Simulation summary

With r²SCAN+rVV10, we obtain for Al2O3-SiO2 glass (molar ratio 53.8:46.2) (remark: a learned potential made the glass; this method failed its lab check; its conductivities tend to be low) a κ at 300 K in the Allen-Feldman model of 1.25 W/m·K and a thermal diffusivity a (T = 300 K) of 0.554 mm²/s.
With r²SCAN+rVV10, we obtain for In2O3-Al2O3 glass (34 mol% Al2O3, balance In2O3) (remark: a learned potential made the glass) a harmonic lattice specific heat CV at 500 K of 0.507 J g⁻¹ K⁻¹ and a harmonic lattice specific heat CV at 600 K of 0.526 J g⁻¹ K⁻¹.
Calculations on ZnO-SiO2-In2O3-Ga2O3 glass (molar ratio 62.2:26.7:6.7:4.4) with r²SCAN+rVV10 (remark: a learned potential made the glass) yield a harmonic lattice specific heat CV at 100 K of 0.230 J g⁻¹ K⁻¹, a harmonic lattice specific heat CV at 150 K of 0.329 J g⁻¹ K⁻¹, a harmonic lattice specific heat CV at 200 K of 0.405 J g⁻¹ K⁻¹, a harmonic lattice specific heat CV at 250 K of 0.464 J g⁻¹ K⁻¹, a harmonic lattice specific heat CV at 300 K of 0.508 J g⁻¹ K⁻¹ and a harmonic lattice specific heat CV at 400 K of 0.569 J g⁻¹ K⁻¹.
Calculations on amorphous Si72Al28 oxide with r²SCAN+rVV10 (remark: a learned potential made the glass; this method failed its lab check; its conductivities tend to be low) yield a κ at 300 K in the Allen-Feldman model of 0.938 W/m·K and a thermal diffusivity a (T = 300 K) of 0.525 mm²/s.
With r²SCAN+rVV10, we obtain for HfO2-WO3-BaO glass (molar ratio 50:27:23) (remark: a learned potential made the glass) a Cahill-Pohl minimum thermal conductivity at 300 K of 0.62 W/m·K, a high-temperature k_min from the Cahill model of 0.65 W/m·K, a longitudinal acoustic velocity of 3.53 km/s and a transverse sound velocity of 1.81 km/s.
With r²SCAN+rVV10, we obtain for Si0.32N0.18H0.5 glass (mass density 1.859 g cm⁻³) (remark: a learned potential made the glass) a pressure P of 3.1 GPa.
With r²SCAN+rVV10, we obtain for Se62Si28Ga10 glass (remark: a learned potential made the glass; its conductivities tend to be high) a Cahill-Pohl minimum thermal conductivity at 300 K of 0.33 W/m·K, a high-temperature k_min from the Cahill model of 0.34 W/m·K, a longitudinal acoustic velocity of 2.70 km/s and a transverse sound velocity of 1.52 km/s.
With r²SCAN+rVV10, we obtain for As29Ge28Te23Se20 glass (remark: a learned potential made the glass; this method failed its lab check; its conductivities tend to be low) a κ at 300 K in the Allen-Feldman model of 0.149 W/m·K and a thermal diffusivity a (T = 300 K) of 0.111 mm²/s.
With r²SCAN+rVV10, we obtain for amorphous Zr73La21Ti6 oxide (remark: a learned potential made the glass) an ion-clamped dielectric constant of 4.55 and an ε(0) of 24.7.
Calculations on Al2O3/La2O3-doped Y2O3 glass (16 mol% Al2O3 and 5 mol% La2O3) with r²SCAN with HSE06's shift (remark: a learned potential made the glass) yield a calculated Tauc gap of 5.358 eV and an index of refraction at 633 nm of 1.955.
Calculations on ZrO2-ZnO glass (molar ratio 63:37) with r²SCAN+rVV10 (remark: a learned potential made the glass) yield a mass density (ρ) of 5.59 g/cm3.
Calculations on amorphous Ga17Se83 with r²SCAN+rVV10 (remark: a learned potential made the glass; this method failed its lab check; its conductivities tend to be low) yield a 100 K thermal conductivity by the Allen-Feldman (AF) method of 0.132 W/m·K, a 150 K thermal conductivity by the Allen-Feldman (AF) method of 0.140 W/m·K, a 200 K thermal conductivity by the Allen-Feldman (AF) method of 0.143 W/m·K, a 250 K thermal conductivity by the Allen-Feldman (AF) method of 0.144 W/m·K, a 400 K thermal conductivity by the Allen-Feldman (AF) method of 0.146 W/m·K and a 500 K thermal conductivity by the Allen-Feldman (AF) method of 0.147 W/m·K.